Simulation summary

We ran r2SCAN+rVV10 on FeNbAs2Cl2 (space group P-6m2) and found that its density of states within about 0.2 eV of the Fermi level is 0.547 states/eV per atom, its spin polarisation near the Fermi level is -18.25 % and its largest spin moment on one atom is 2.206 μB.
We ran PBEsol on S (space group Pm-3m) and found that its density of states within about 0.2 eV of the Fermi level is 0.439 states/eV per atom.
When CuPO2 (space group P4mm) is calculated with r²SCAN, the density of states within about 0.2 eV of the Fermi level is 0.252 states/eV per atom and the mean Fermi velocity is 6.403 10⁵ m/s.
We ran r²SCAN on RhCoAl2 (space group C2/m) (remark: not the ground state) and found that its density of states within about 0.2 eV of the Fermi level is 0.533 states/eV per atom, its mean Fermi velocity is 4.404 10⁵ m/s, its spin polarisation near the Fermi level is -32.77 % and its largest spin moment on one atom is 1.323 μB.
We ran r²SCAN on Ti2Nb4C3 (space group P-3m1) (remark: doubtful) and found that its density of states within about 0.2 eV of the Fermi level is 0.653 states/eV per atom.
We ran PBEsol+SOC on SnGe (space group I-4m2) and found that its density of states within about 0.2 eV of the Fermi level is 0.426 states/eV per atom.
We ran PBE+rVV10L on ScCu2 (space group I4/mmm) (-0.8% isotropic strain within the (001) plane) and found that its density of states within about 0.2 eV of the Fermi level is 0.402 states/eV per atom, its mean Fermi velocity is 4.909 10⁵ m/s, its energy relative to the unstrained cell is 0.984 meV/atom and its mean in-plane stress, positive in tension is -1.229 GPa.
When Ni2GaAs (space group Pmc21) (+1.5% shear strain between [010] and [001]) is calculated with vdW-DF-C09, the density of states within about 0.2 eV of the Fermi level is 0.380 states/eV per atom.
We ran PW91 on ordered GaAs0.2Sb0.8 (space group P4/mmm) and found that its density of states within about 0.2 eV of the Fermi level is 0.488 states/eV per atom.
We ran PBEsol on Pd5ZnSe (space group P4/mmm) and found that its density of states within about 0.2 eV of the Fermi level is 0.250 states/eV per atom.
When fcc Ru is calculated with r2SCAN+rVV10, the density of states within about 0.2 eV of the Fermi level is 1.024 states/eV per atom, the mean Fermi velocity is 7.125 10⁵ m/s, the shear modulus (Hill average) is 194.4 GPa, the Young's modulus (Hill average) is 490.2 GPa, the elastic constant C11 is 510.3 GPa and the elastic constant C12 is 257.8 GPa. Experiment gives Ru (hcp, P63/mmc) a shear modulus of 173 GPa (298 K, annealed) and a Young's modulus of 414 GPa (293 K, static).
We ran PBE on TiGe2TaO6 (space group Fm-3m) and found that its density of states within about 0.2 eV of the Fermi level is 0.455 states/eV per atom.
We ran SCAN on TiCo2Al (space group P4/mmm) (under uniaxial strain of -1.6% in the [001] direction) and found that its density of states within about 0.2 eV of the Fermi level is 0.657 states/eV per atom and its mean Fermi velocity is 3.079 10⁵ m/s.
We ran PBEsol on Si2CGe (space group P-4m2) (+2% strain along the [110] axis, no transverse cell relaxation) (remark: doubtful) and found that its density of states within about 0.2 eV of the Fermi level is 0.100 states/eV per atom.
When TaMoS4 (space group P-6m2) (+3% isotropic strain within the (0001) plane) is calculated with PW91, the density of states within about 0.2 eV of the Fermi level is 0.409 states/eV per atom.
We ran r²SCAN on rutile-type WO2 (remark: doubtful) and found that its density of states within about 0.2 eV of the Fermi level is 0.240 states/eV per atom.